Calculations on the gas-phase reaction Mo(OEt)5 → Mo(OH)(OEt)4 + C2H4 with PBE0-D3(BJ) (remark: not checked against measurements) yield a H_TS − H_reactants at 298 K, single step of 233.6 kJ mol⁻¹ and an activation entropy ΔS‡ at T = 298 K and p = 1 bar for a single step of -7 J/(mol K).
With PBE0-D3(BJ)//ωB97X-D3(BJ), we obtain for gaseous MoCl(NH2)⁻ (sextet, anion of: amidochloromolybdenum) (remark: a ground state's spin is unsure) an electronic energy difference E(quartet) − E(sextet) of 0.42 eV.
Calculations on an In atom (bonded to 5 O and 1 H; to 6 O without the defect; 1.93 Å from the defect) at interstitial H (charge -1; as H on metal; nearest metals Zn at 1.6 Å, In at 1.9 Å, In at 3.0 Å, Zn at 3.3 Å and Zn at 3.3 Å) in amorphous 2:2:1 indium-gallium-zinc oxide with r2SCAN meta-GGA (remark: not checked against measurements; a learned potential made the glass; usually not the lowest form at this charge; includes a lasting rearrangement of the glass; without the cell's charged background, about 0.2 eV higher per unit of positive charge; with the core hole its sign may differ) yield an In 1s binding energy shift without final-state effects, relative to the In average in the defect-free film of -0.33 eV and an In 1s BE shift (initial state only, same atom, defective minus pristine) of 0.22 eV.
Calculations on an O atom (bonded to 2 In and 2 Zn at 1.92 to 2.21 Å) in reduced-density amorphous InGaZnO4 (ρ = 5.24 g cm⁻³) (pristine structure from quench run 2) with r2SCAN meta-GGA (remark: such values missed their lab check; a learned potential made the glass) yield a C_Q (e²qQ/h) of ¹⁷O of -1.87 MHz and an asymmetry parameter of the nuclear quadrupole interaction of 0.72.
Calculations on a Ga atom (neighbours O at 1.82, 1.83, 1.90 and 1.93 Å; nearest metal Ga at 3.01 Å; 3.19 Å from the defect) at interstitial H (charge 0; as H on metal; nearest metals Zn at 1.7 Å, Zn at 2.8 Å, Ga at 3.2 Å, Ga at 3.3 Å and Ga at 3.4 Å) in a-Ga-Zn-O (cation ratio Ga:Zn = 2:1) with HSE06 on r²SCAN geometries (remark: a learned potential made the glass; this method's Ga and In couplings were 30 to 70% too small in two measured radicals; the isotropic part lacks core polarization; this form is never the stable one in HSE06) yield a ⁶⁹Ga isotropic HFC constant of -5.6 MHz, a ⁶⁹Ga hyperfine tensor eigenvalue closest to zero of -5.2 MHz, an intermediate-magnitude principal component of the gallium-69 hyperfine interaction of -5.8 MHz and a largest-magnitude principal value of the ⁶⁹Ga hyperfine tensor of -5.9 MHz.
Calculations on beta-PbLi (space group Pm-3m) (at the r2SCAN equilibrium geometry) with r²SCAN + Boltzmann transport with a constant mean free path (remark: not checked against measurements; the lattice has imaginary phonons at 295 K in one or more functionals) yield a Δρ_⊥/ρ_0 (orbital, averaged over three axes, Bλ = 100 T·nm) of 1.9 %, a Δρ_⊥/ρ_0 (orbital, averaged over three axes, Bλ = 1000 T·nm) of 35 %, a longitudinal orbital MR ratio [ρ(B) − ρ(0)]/ρ(0) at Bℓ = 100 T nm, three-axis mean of 0.59 % and a longitudinal orbital MR ratio [ρ(B) − ρ(0)]/ρ(0) at Bℓ = 1000 T nm, three-axis mean of 9.6 %.
With rev-vdW-DF2, we obtain for the reaction CH3C(CH2)(CH3)N* → CH3C(CH)(CH3)N* + H* on Si-terminated hexagonal MoSi2(10-11) (remark: not checked against measurements) a surface reaction energy ΔE, each adsorbate in its own cell of -0.30 eV.
Calculations on Y/Nb co-doped tetragonal ZrO2 (P42/nmc) with 3.12% Y and 3.12% Nb on the cation sites (relaxed lattice parameters and positions (zero stress), one Zr30YNbO64 SQS, no configurational averaging) with r²SCAN+rVV10 yield a density (ρ) of 6.073 g cm⁻³ and an effective polar-mode frequency of 211 1/cm.
Calculations on EtOH adsorbed on bare InP(110) (intact molecule, surface coverage 0.68 nm^-2) with HSE06-D3//r²SCAN+rVV10 (remark: the same calculation in r2SCAN+rVV10 missed its lab check) yield an adsorption energy (negative if bound) of -1.05 eV.
Calculations on Nb on Si's site in beta-Si3N4 (space group P63/m) (net spin 0 μB at charge -3 and 1 μB at charge -4, in a metastable form at charge -3) with DD-r²SCAN (remark: one charge is never the lowest (negative U); an unsure charge correction; such barriers missed their lab check, and real ones can be far lower) yield a ΔE_b for electron capture, q = -3 (classical, from potential energy curves along the configuration coordinate) of 0.16 eV and a nonradiative electron capture barrier in the Marcus approximation, charge state -3 before capture of 0.15 eV.
Calculations on the Vac_Hf defect in HfSiO4 (space group I4_1/amd) (global-minimum configuration found for each charge state) with HSE06 hybrid DFT (remark: not checked against measurements) yield a lowest principal value of the force dipole tensor at defect charge q = 0 (positive when it dilates the crystal) of -1.0 eV, an intermediate eigenvalue of the elastic dipole tensor in charge state 0 (positive for lattice expansion) of 9.4 eV and an elastic dipole tensor, max. principal value (q = 0, > 0 for expansion) of 11.0 eV.
Calculations on the gas-phase reaction GeMe3(NHtBu) → GeMe3(NH2) + Me2C=CH2 with r²SCAN-D4//PBE0-D3(BJ) (remark: not checked against measurements) yield a reaction enthalpy ΔH_r at T = 298 K of 58.9 kJ mol⁻¹.
With DFT (PBEsol), we obtain for hcp-Ti symmetric tilt GB, GB plane (20-23), tilt axis [1-210] (remark: not checked against measurements) a separation work of 3.70 J/m2.
Calculations on an intermediate of the gas-phase insertion MoO2Br2 + SiH2 → MoO2(SiH2Br)Br (singlet, with both the old and the new bonds) with PW6B95-D3(BJ)//ωB97X-D3(BJ) (remark: not checked against measurements) yield an enthalpy minus the summed enthalpies of the isolated reactants, all at 298 K of -194.4 kJ mol⁻¹.
Calculations on the reaction pyridine → C5H5N* (in which its C bonds to the surface's O) on amorphous-like RuO2 layer on Ru(0001) with 3.8 surface OH per nm² (modelling Ru's native oxide) (supercell area of 1.57 nm²) with RPBE//r²SCAN+rVV10 (remark: not checked against measurements; its electronic state is in doubt; one patch of a glass that a learned potential made) yield a reaction energy before product desorption, relative to the separated reactants of 0.86 eV.
With DFT (PBEsol), we obtain for interstitial-C-containing asymmetric Σ27 GB in bcc Mo, planes (1 -4 1)/(-11 -4 5), misorientation angle 35.4° (MLFF-screened site, rank 36 out of 67 counting from the most stable, areal solute concentration 0.79 atoms/nm²) (remark: not checked against measurements) a binding energy relative to the solute's most stable bulk Mo site, negative when bound of -1.03 eV.
Calculations on the reaction HfCl4 → HfCl3* + Cl* at a full inhibitor layer of trimethoxy(propyl)silane (bound by Si(nPr)(OMe)3 → SiC5H13O2* + CH3O*; 1.3 per nm²) on bare TiSi2 (C54) (001) (in-plane cell area 1.57 nm², pressure of the gas 10 Pa) with transition-state theory on r²SCAN+rVV10 (remark: not checked against measurements; from a constrained structure, not a true saddle; the inhibitors move aside, over an unknown barrier; the slab has a lower form; with estimated vibrations) yield a lg(r_net / s⁻¹) per site, competing pathways excluded, T = 150 °C of 4.2, a lg(r_net / s⁻¹) per site, competing pathways excluded, T = 250 °C of 4.1 and a lg(r_net / s⁻¹) per site, competing pathways excluded, T = 350 °C of 4.1.
With PBE0-D3(BJ), we obtain for the gas-phase reaction Co(MeCp)(chd) → Co(chd) + MeCp (chd: 1,3-cyclohexadiene) a shortest Co-C bond to the ligand that leaves, measured in the reactant before dissociation of 2.029 Å, an upper end of the range of Co–C distances to the leaving ligand in the optimized reactant structure of 2.083 Å, a summed Wiberg-Mayer bond order to the departing ligand of 1.20, a net charge on the dissociating ligand in the undissociated reactant from Bader analysis of -0.31 e and a vertical electronic dissociation energy (unrelaxed fragments) of 462 kJ mol⁻¹.
With transition-state theory on HSE06-D3(BJ)//r²SCAN+rVV10, we obtain for the reaction MoCl5 → MoCl4* + Cl* (with one of the surface's O pulled off it and onto the Mo in the product's settled form) on amorphous Ta2O5 with 4.7 OH per nm² (1.27 nm² cell, gas at 10 Pa) (remark: r2SCAN+rVV10 missed its lab check on sticking probabilities; a higher saddle may lie on the way; an upper limit; includes a surface proton's move; no saddle was found; one patch of a glass that a learned potential made; other bonds change too; the slab has a lower form) a lg(r_net / s⁻¹) per site, competing pathways excluded, T = 150 °C of 4.2, a lg(r_net / s⁻¹) per site, competing pathways excluded, T = 250 °C of 4.1, a lg(r_net / s⁻¹) per site, competing pathways excluded, T = 350 °C of 4.1 and a lg(r_net / s⁻¹) per site, competing pathways excluded, T = 450 °C of 4.1.
With transition-state theory on rev-vdW-DF2//r²SCAN+rVV10, we obtain for the reaction [C2H3O2]* + Hf(NO3)4 → NO3* + [C2H3O2]Hf(NO3)3 at a full inhibitor layer of acetic acid (bound by AcOH + OH* → C2H3O2* + H2O; 3.4 per nm²) on a-SiO2 slab with 4.1 surface OH per nm² (in-plane cell area 1.45 nm², pressure of the gas 10 Pa) (remark: not checked against measurements; an unconfirmed saddle; one patch of a glass that a learned potential made; the slab has a lower form; with estimated vibrations) a log10 of the first-order rate constant for reaction of the adsorbed species, in s⁻¹, at 250 °C of -5.4.
Calculations on interstitial C in a TiN(001)/m-HfO2(010)/TiN(001) stack (2.1 Å from the terminating plane of the electrode at interface 1, density per area 9.4×10¹³ cm⁻²) with LAK (remark: one site in one model; the defect moves or rebonds away from this site; includes another atom's leaving its site; includes a wider rearrangement of the stack; only its sign was checked against measurements) yield a shift of the metal/oxide barrier for electrons (positive toward higher effective work function) of 0.95 eV.
Calculations on the Al_Hf defect in ZrHfO4 (space group Cmmm) (under the most favourable growth conditions for the dopant, Δμ_Al = -6.62 eV and Δμ_Hf = -9.21 eV relative to the elemental phases) with r²SCAN with HSE06 band edges + a polaron self-interaction correction (remark: the host itself is unstable; the chemical potentials are unsure; not checked against measurements) yield a defect formation energy at the valence band maximum (q = 0) of 2.35 eV.
With r2SCAN meta-GGA, we obtain for the bcc Mo(110) / Lu-terminated C15 Al2Lu(111) junction (stacking listed from the bottom, 14:4 coincidence supercell, up to 2.9% strain, close-packed rows aligned) (remark: an idealized interface) a Mo–Al2Lu interlayer spacing (Mo bottom, Al2Lu top) of 1.92 Å, a minimum Mo–Al distance across the lower Mo/upper Al2Lu interface of 2.58 Å and a minimum Mo–Lu distance across the lower Mo/upper Al2Lu interface of 2.68 Å.
With HSE06 at r²SCAN's lattice, we obtain for F_O-F_O in sinoite (Si2N2O) (charge state 0, C1 symmetry) an average distance to 2 neighbouring Si atoms from the defect F whose closest Si is further away of 1.791 Å and a shortest F–Si bond length at the defect of 1.738 Å.